Relaxed structures from a DFT study of SiH(CH3)3 adsorbed on Ru(0001) precovered with 5.9 CH3 per nm²

They can include metastable forms and reference structures, such as a clean host or a free molecule. Learned potentials proposed many of the starting structures, and made any amorphous part.

A slab (C9H28Ru64Si), relaxed in rev-vdW-DF2 with the first 32 atoms held:
102
Lattice="10.8425 0 0 -5.4212 9.3898 0 0 0 25" pbc="T T F"
Ru 0 1.565 6
Ru 2.711 1.565 6
Ru 5.421 1.565 6
Ru 8.132 1.565 6
Ru -1.355 3.912 6
Ru 1.355 3.912 6
Ru 4.066 3.912 6
Ru 6.777 3.912 6
Ru -2.711 6.26 6
Ru 0 6.26 6
Ru 2.711 6.26 6
Ru 5.421 6.26 6
Ru -4.066 8.607 6
Ru -1.355 8.607 6
Ru 1.355 8.607 6
Ru 4.066 8.607 6
Ru 1.355 0.783 8.138
Ru 4.066 0.783 8.138
Ru 6.777 0.783 8.138
Ru 9.487 0.783 8.138
Ru 0 3.13 8.138
Ru 2.711 3.13 8.138
Ru 5.421 3.13 8.138
Ru 8.132 3.13 8.138
Ru -1.355 5.477 8.138
Ru 1.355 5.477 8.138
Ru 4.066 5.477 8.138
Ru 6.777 5.477 8.138
Ru -2.711 7.825 8.138
Ru 0 7.825 8.138
Ru 2.711 7.825 8.138
Ru 5.421 7.825 8.138
Ru 8.143 1.543 10.277
Ru -0.009 1.555 10.256
Ru 2.714 1.581 10.259
Ru 5.43 1.574 10.264
Ru -1.336 3.919 10.267
Ru 1.368 3.911 10.287
Ru 4.069 3.904 10.253
Ru 6.762 3.917 10.269
Ru -2.703 6.256 10.255
Ru 0.017 6.267 10.276
Ru 2.707 6.252 10.273
Ru 5.434 6.259 10.261
Ru -4.064 8.597 10.253
Ru -1.336 8.586 10.271
Ru 1.359 8.607 10.29
Ru 4.069 8.607 10.258
Ru 1.393 0.75 12.307
Ru 4.028 0.754 12.295
Ru 6.759 0.814 12.349
Ru 0.011 3.094 12.34
Ru 8.138 3.181 12.282
Ru -1.368 5.471 12.33
Ru 1.347 5.474 12.325
Ru 4.081 5.503 12.321
Ru 6.82 5.468 12.34
Ru -2.719 7.849 12.32
Ru 2.754 7.802 12.342
Ru 5.395 7.807 12.334
Ru 9.528 0.839 12.371
Ru 5.438 3.066 12.366
Ru 2.729 3.155 12.392
Ru 0.023 7.814 12.39
C 4.125 7.056 14.049
C -2.777 9.331 14.027
C -2.691 4.806 14.061
C 5.982 2.114 14.233
H 6.653 1.18 14.295
C -0.867 1.765 14.276
H -0.123 8.088 14.256
H -0.31 2.757 14.36
H -1.808 5.381 14.45
H -2.805 8.271 14.409
H 3.564 0.394 14.464
H 1.78 0.46 14.505
C 2.711 3.237 14.548
H 8.193 3.812 14.542
H 7.243 5.328 14.474
H 4.148 6.033 14.5
H 3.228 7.581 14.471
H 5.018 7.599 14.468
H 5.074 1.825 14.78
H 9.037 1.94 14.827
H 6.534 2.843 14.845
H -0.247 1.058 14.851
H 1.689 3.334 14.94
H 3.309 4.075 14.933
H 1.698 5.763 14.913
H 3.143 2.313 14.954
H 0.171 5.142 15.569
C 0.952 5.903 15.714
Si 0.239 7.628 15.703
H 2.335 9.023 15.794
H -2.109 6.971 16.298
C 1.448 8.87 16.426
H 6.393 0.459 16.582
H 1.453 5.7 16.676
C -1.351 7.657 16.704
H -1.791 8.663 16.766
H 1.789 8.496 17.405
H -1.118 7.324 17.73

A slab (C9H28Ru64Si), relaxed in rev-vdW-DF2 with the first 32 atoms held:
102
Lattice="10.8425 0 0 -5.4212 9.3898 0 0 0 25" pbc="T T F"
Ru 0 1.565 6
Ru 2.711 1.565 6
Ru 5.421 1.565 6
Ru 8.132 1.565 6
Ru -1.355 3.912 6
Ru 1.355 3.912 6
Ru 4.066 3.912 6
Ru 6.777 3.912 6
Ru -2.711 6.26 6
Ru 0 6.26 6
Ru 2.711 6.26 6
Ru 5.421 6.26 6
Ru -4.066 8.607 6
Ru -1.355 8.607 6
Ru 1.355 8.607 6
Ru 4.066 8.607 6
Ru 1.355 0.783 8.138
Ru 4.066 0.783 8.138
Ru 6.777 0.783 8.138
Ru 9.487 0.783 8.138
Ru 0 3.13 8.138
Ru 2.711 3.13 8.138
Ru 5.421 3.13 8.138
Ru 8.132 3.13 8.138
Ru -1.355 5.477 8.138
Ru 1.355 5.477 8.138
Ru 4.066 5.477 8.138
Ru 6.777 5.477 8.138
Ru -2.711 7.825 8.138
Ru 0 7.825 8.138
Ru 2.711 7.825 8.138
Ru 5.421 7.825 8.138
Ru 1.359 3.911 10.25
Ru 8.136 1.544 10.267
Ru -0.013 1.558 10.259
Ru 2.721 1.567 10.258
Ru 5.436 1.564 10.268
Ru -1.343 3.905 10.261
Ru 4.084 3.896 10.26
Ru 6.767 3.909 10.265
Ru -2.705 6.262 10.265
Ru 0.012 6.271 10.273
Ru 2.705 6.258 10.27
Ru 5.434 6.255 10.255
Ru -4.059 8.602 10.259
Ru -1.34 8.589 10.287
Ru 1.353 8.611 10.283
Ru 4.073 8.612 10.27
Ru 1.387 0.762 12.312
Ru 4.053 0.762 12.324
Ru 6.775 0.78 12.327
Ru 0.046 3.134 12.33
Ru 2.684 3.159 12.324
Ru 8.127 3.152 12.311
Ru 1.349 5.441 12.339
Ru -1.381 5.459 12.323
Ru 4.079 5.509 12.31
Ru 6.825 5.464 12.339
Ru 2.739 7.817 12.339
Ru 5.394 7.783 12.33
Ru -2.721 7.864 12.341
Ru 9.492 0.81 12.384
Ru 5.399 3.118 12.376
Ru 0.018 7.824 12.388
C 2.661 0.026 14.04
C -2.692 4.696 14.038
C 4.098 7.019 14.042
C 1.381 3.886 14.057
H 1.37 4.951 14.419
H -1.765 5.189 14.441
H 3.2 7.575 14.428
H -0.113 7.664 14.413
H -2.781 8.368 14.445
H 1.784 0.55 14.498
H 3.581 0.51 14.461
C 9.493 0.956 14.531
C 5.288 3.111 14.523
H 0.487 3.394 14.515
H 2.277 3.415 14.529
H 8.131 3.66 14.461
H 7.285 5.237 14.5
H 4.059 5.994 14.489
H 4.99 7.525 14.496
H 8.548 0.536 14.912
H 9.58 1.987 14.907
H 6.148 2.547 14.918
H 4.368 2.64 14.903
H 5.332 4.138 14.921
H 10.327 0.369 14.95
H 6.85 0.371 16.049
Si -0.023 7.727 15.967
H 2.226 6.591 16.123
H 5.139 0.815 16.213
H -2.094 6.336 16.328
C 5.891 0.064 16.49
H 0.901 5.448 16.467
C 1.239 6.487 16.594
H -2.441 8.067 16.576
C -1.688 7.28 16.72
H 6.003 0.086 17.587
H 1.368 6.661 17.675
H -1.544 7.151 17.805

A slab (C9H28Ru64Si), relaxed in rev-vdW-DF2 with the first 32 atoms held:
102
Lattice="10.8425 0 0 -5.4212 9.3898 0 0 0 25" pbc="T T F"
Ru 0 1.565 6
Ru 2.711 1.565 6
Ru 5.421 1.565 6
Ru 8.132 1.565 6
Ru -1.355 3.912 6
Ru 1.355 3.912 6
Ru 4.066 3.912 6
Ru 6.777 3.912 6
Ru -2.711 6.26 6
Ru 0 6.26 6
Ru 2.711 6.26 6
Ru 5.421 6.26 6
Ru -4.066 8.607 6
Ru -1.355 8.607 6
Ru 1.355 8.607 6
Ru 4.066 8.607 6
Ru 1.355 0.783 8.138
Ru 4.066 0.783 8.138
Ru 6.777 0.783 8.138
Ru 9.487 0.783 8.138
Ru 0 3.13 8.138
Ru 2.711 3.13 8.138
Ru 5.421 3.13 8.138
Ru 8.132 3.13 8.138
Ru -1.355 5.477 8.138
Ru 1.355 5.477 8.138
Ru 4.066 5.477 8.138
Ru 6.777 5.477 8.138
Ru -2.711 7.825 8.138
Ru 0 7.825 8.138
Ru 2.711 7.825 8.138
Ru 5.421 7.825 8.138
Ru 8.148 1.541 10.274
Ru -0.008 1.56 10.255
Ru 2.716 1.581 10.267
Ru 5.429 1.559 10.259
Ru -1.347 3.921 10.268
Ru 1.369 3.909 10.289
Ru 4.059 3.906 10.255
Ru 6.774 3.926 10.262
Ru -2.704 6.248 10.26
Ru 0.006 6.259 10.289
Ru 2.707 6.254 10.269
Ru 5.444 6.251 10.263
Ru -4.062 8.605 10.25
Ru -1.33 8.597 10.276
Ru 1.354 8.603 10.268
Ru 4.065 8.614 10.257
Ru 1.401 0.751 12.312
Ru 4.038 0.765 12.315
Ru 6.784 0.821 12.337
Ru 5.445 3.106 12.316
Ru 8.088 3.128 12.303
Ru -1.341 5.48 12.316
Ru 1.341 5.47 12.33
Ru 4.074 5.518 12.317
Ru -2.704 7.844 12.31
Ru 2.742 7.81 12.335
Ru 5.386 7.82 12.32
Ru 9.547 0.839 12.38
Ru -0.009 3.11 12.35
Ru 2.744 3.16 12.394
Ru 6.819 5.503 12.379
Ru 0.018 7.805 12.392
C 6.693 2.348 14.039
C 4.089 7.073 14.035
C -2.725 9.372 14.025
H -0.143 8.082 14.245
C -0.746 1.758 14.27
H -0.256 2.792 14.341
H 3.638 0.462 14.41
H 6.744 1.3 14.441
H 4.971 7.636 14.446
H -2.699 8.319 14.412
H 5.772 2.807 14.481
H 7.55 2.906 14.479
C 2.872 3.215 14.549
C 7.018 5.573 14.52
H 4.131 6.056 14.494
H 3.184 7.584 14.456
H 1.864 0.494 14.554
H -0.055 1.097 14.816
H 9.184 1.879 14.872
H 3.605 2.477 14.909
H 3.178 4.195 14.94
H -2.842 5.195 14.852
H 1.646 5.698 14.94
H 6.894 6.592 14.915
H 1.89 2.969 14.983
H 6.235 4.937 14.965
H 0.032 5.141 15.42
C 0.84 5.843 15.679
Si 0.21 7.598 15.686
H 2.341 8.963 15.752
H -2.137 7.015 16.352
C 1.456 8.817 16.388
H 6.411 0.411 16.55
H 1.238 5.568 16.671
C -1.356 7.697 16.716
H -1.769 8.715 16.758
H 1.801 8.448 17.368
H -1.101 7.394 17.746

A slab (C9H28Ru64Si), relaxed in rev-vdW-DF2 with the first 32 atoms held:
102
Lattice="10.8425 0 0 -5.4212 9.3898 0 0 0 25" pbc="T T F"
Ru 0 1.565 6
Ru 2.711 1.565 6
Ru 5.421 1.565 6
Ru 8.132 1.565 6
Ru -1.355 3.912 6
Ru 1.355 3.912 6
Ru 4.066 3.912 6
Ru 6.777 3.912 6
Ru -2.711 6.26 6
Ru 0 6.26 6
Ru 2.711 6.26 6
Ru 5.421 6.26 6
Ru -4.066 8.607 6
Ru -1.355 8.607 6
Ru 1.355 8.607 6
Ru 4.066 8.607 6
Ru 1.355 0.783 8.138
Ru 4.066 0.783 8.138
Ru 6.777 0.783 8.138
Ru 9.487 0.783 8.138
Ru 0 3.13 8.138
Ru 2.711 3.13 8.138
Ru 5.421 3.13 8.138
Ru 8.132 3.13 8.138
Ru -1.355 5.477 8.138
Ru 1.355 5.477 8.138
Ru 4.066 5.477 8.138
Ru 6.777 5.477 8.138
Ru -2.711 7.825 8.138
Ru 0 7.825 8.138
Ru 2.711 7.825 8.138
Ru 5.421 7.825 8.138
Ru -4.067 8.585 10.241
Ru 5.428 1.538 10.26
Ru 0.006 1.577 10.268
Ru 2.729 1.56 10.251
Ru 8.126 1.56 10.256
Ru -1.346 3.918 10.287
Ru 1.359 3.92 10.281
Ru 4.064 3.911 10.256
Ru 6.789 3.911 10.256
Ru -2.702 6.263 10.274
Ru 0.006 6.254 10.296
Ru 2.708 6.259 10.272
Ru 5.424 6.28 10.279
Ru -1.34 8.598 10.252
Ru 1.348 8.599 10.254
Ru 4.077 8.585 10.261
Ru 1.346 0.769 12.268
Ru 9.521 0.794 12.279
Ru 2.724 3.073 12.319
Ru 8.117 3.083 12.326
Ru 5.425 3.175 12.275
Ru 4.1 5.447 12.309
Ru 6.742 5.452 12.31
Ru -2.755 7.832 12.322
Ru 2.748 7.831 12.327
Ru 4.037 0.834 12.375
Ru 6.816 0.834 12.376
Ru -0.001 3.082 12.352
Ru -1.364 5.48 12.384
Ru 1.354 5.475 12.388
Ru -0.001 7.809 12.373
Ru 5.403 7.835 12.55
H -0.009 9.37 13.349
C 5.426 4.677 14.051
C 3.436 1.77 14.242
H 2.061 4.886 14.224
H 2.851 7.969 14.236
C 4.011 7.979 14.245
H -2.88 8.086 14.223
C -4.035 8.16 14.206
C 7.393 1.76 14.251
H 2.953 2.807 14.307
H 7.894 2.787 14.325
H -2.103 4.978 14.297
C -0.13 2.396 14.398
H 5.446 3.666 14.507
H 4.519 5.176 14.472
H 6.31 5.218 14.475
Si 0.006 6.662 14.512
H -0.633 1.428 14.591
H -4.22 9.145 14.676
H 2.736 1.121 14.789
H 8.08 1.095 14.795
H 4.348 1.885 14.848
H 6.477 1.88 14.848
H 4.223 8.906 14.802
H 0.868 2.329 14.854
H -0.715 3.154 14.937
H 4.251 7.131 14.905
H 6.51 7.388 14.934
C 1.476 5.498 14.975
C -1.548 5.64 15.02
H -2.304 6.328 15.423
H 2.24 6.1 15.488
H 1.082 4.73 15.66
H -1.226 4.949 15.818
H -0.791 8.634 15.848
H 0.986 8.57 15.83
C 0.075 7.957 15.906
H 0.068 7.458 16.89

A slab (C9H28Ru64Si), relaxed in rev-vdW-DF2 with the first 32 atoms held:
102
Lattice="10.8425 0 0 -5.4212 9.3898 0 0 0 25" pbc="T T F"
Ru 0 1.565 6
Ru 2.711 1.565 6
Ru 5.421 1.565 6
Ru 8.132 1.565 6
Ru -1.355 3.912 6
Ru 1.355 3.912 6
Ru 4.066 3.912 6
Ru 6.777 3.912 6
Ru -2.711 6.26 6
Ru 0 6.26 6
Ru 2.711 6.26 6
Ru 5.421 6.26 6
Ru -4.066 8.607 6
Ru -1.355 8.607 6
Ru 1.355 8.607 6
Ru 4.066 8.607 6
Ru 1.355 0.783 8.138
Ru 4.066 0.783 8.138
Ru 6.777 0.783 8.138
Ru 9.487 0.783 8.138
Ru 0 3.13 8.138
Ru 2.711 3.13 8.138
Ru 5.421 3.13 8.138
Ru 8.132 3.13 8.138
Ru -1.355 5.477 8.138
Ru 1.355 5.477 8.138
Ru 4.066 5.477 8.138
Ru 6.777 5.477 8.138
Ru -2.711 7.825 8.138
Ru 0 7.825 8.138
Ru 2.711 7.825 8.138
Ru 5.421 7.825 8.138
Ru 1.358 3.903 10.25
Ru -0.001 1.571 10.258
Ru 2.719 1.563 10.264
Ru 5.422 1.568 10.259
Ru 8.137 1.568 10.274
Ru -1.348 3.901 10.291
Ru 4.078 3.9 10.281
Ru 6.783 3.903 10.253
Ru -2.707 6.25 10.263
Ru 0.013 6.268 10.268
Ru 2.716 6.255 10.257
Ru 5.432 6.267 10.268
Ru -4.078 8.606 10.256
Ru -1.327 8.605 10.269
Ru 1.353 8.608 10.254
Ru 4.087 8.601 10.265
Ru 6.793 0.746 12.335
Ru 1.377 0.76 12.321
Ru 4.033 0.763 12.34
Ru 9.449 0.769 12.335
Ru 1.379 5.428 12.333
Ru 6.767 5.435 12.338
Ru -1.316 5.508 12.342
Ru 4.079 5.473 12.302
Ru -2.729 7.872 12.296
Ru 2.702 7.856 12.321
Ru 0.024 3.133 12.354
Ru 2.707 3.142 12.35
Ru 5.442 3.139 12.353
Ru 8.122 3.14 12.357
Ru -0.02 7.752 12.374
Ru 5.417 7.768 12.374
C 2.645 0.037 14.033
C 8.084 0.006 14.037
C 1.378 3.843 14.059
C 6.813 3.887 14.056
H -1.139 5.86 14.347
C -0.528 6.829 14.268
H 1.745 0.582 14.436
H 3.544 0.533 14.484
H 7.182 0.509 14.48
H 8.979 0.536 14.463
H 0.465 3.314 14.459
H 2.26 3.269 14.455
H 5.922 3.348 14.472
H 7.719 3.352 14.462
H 6.815 4.898 14.529
C 5.344 7.463 14.499
H -2.841 8.403 14.47
H 2.674 8.358 14.464
H 1.42 4.832 14.563
H 0.408 6.599 14.8
H 4.52 6.804 14.824
H 6.285 7.036 14.883
H -1.106 7.545 14.868
H 5.199 8.452 14.965
H 5.191 1.442 15.649
H 3.998 4.334 15.597
H 2.085 1.863 16.378
C 5.385 1.562 16.729
C 4.187 4.415 16.681
H 6.413 1.942 16.84
H 5.168 4.898 16.809
H 3.427 5.09 17.105
H 5.345 0.563 17.19
C 2.405 2.001 17.422
Si 4.136 2.731 17.518
H 2.357 1.02 17.918
H 1.671 2.661 17.911
H 4.498 2.904 18.963
